Simulation summary

Within HSE06 hybrid DFT, C12H15N3S2 (Cc) is found to have a calculated energy band gap of 3.8 eV.
Within r2SCAN meta-GGA, ScPt2O6 (P-31m) is found to have a calculated energy band gap of 0.0 eV.
tungsten dioxide (P4_2/mnm) was studied in HSE06 hybrid DFT, where its calculated energy band gap equals 0.0 eV.
Within HSE06 hybrid DFT, SnCdF6 (R-3) is found to have a calculated energy band gap of 6.2 eV.
Within HSE06 hybrid DFT, NbZnSr2O6 (R-3) is found to have a calculated energy band gap of 0.0 eV.
Within r²SCAN+rVV10, Bi2Ba3 (R-3c) is found to have a calculated energy band gap of 0.9 eV.
Within HSE06 hybrid DFT, Pt3Fr2S4 (Fmmm) is found to have a calculated energy band gap of 2.6 eV.
Within r²SCAN+rVV10, In2MgSrI6 (R3) is found to have a calculated energy band gap of 3.2 eV.
Rb2PuSi3O9 (P63/m) was studied in r2SCAN meta-GGA, where its calculated energy band gap equals 1.4 eV.
Within r²SCAN+rVV10, HfSnS4 (C2/m) is found to have a calculated energy band gap of 0.4 eV.
BiAl2Au2 (I4/mmm) was studied in r2SCAN meta-GGA, where its calculated energy band gap equals 0.0 eV.
VRhAs (Pnma) was studied in HSE06 hybrid DFT, where its calculated energy band gap equals 0.2 eV.
SnIn9Y2 (P4/mmm) was studied in r2SCAN meta-GGA, where its calculated energy band gap equals 0.0 eV.
La3Pt3Ga8 (C2/m) was studied in r2SCAN meta-GGA, where its calculated energy band gap equals 0.0 eV.
Within r²SCAN+U, PuNp2F11 (Ibam) is found to have a calculated energy band gap of 0.5 eV.
UPaRb2S6 (Fm-3m) was studied in HSE06 hybrid DFT, where its calculated energy band gap equals 1.6 eV.
Within HSE06 hybrid DFT, TiTl3Cl7 (Cm) is found to have a calculated energy band gap of 2.5 eV.
VMg5O6 (C2/m) was studied in HSE06 hybrid DFT, where its calculated energy band gap equals 3.2 eV.
Within r2SCAN meta-GGA, Ga3Pd2NiMg3 (P-62m) is found to have a calculated energy band gap of 0.0 eV.
Within HSE06 hybrid DFT, Mn3I7Br (P3m1) is found to have a calculated energy band gap of 0.0 eV.
Within HSE06 hybrid DFT, BiLi2SbTe4 (P2/m) is found to have a calculated energy band gap of 1.3 eV.
Within HSE06 hybrid DFT, Ba6SnGe2 (Immm) is found to have a calculated energy band gap of 0.5 eV.
K3Na3Nb8O35P5 (R32) was studied in r2SCAN meta-GGA, where its calculated energy band gap equals 0.1 eV.
PS2F (Pnna) was studied in r²SCAN+rVV10, where its calculated energy band gap equals 2.1 eV.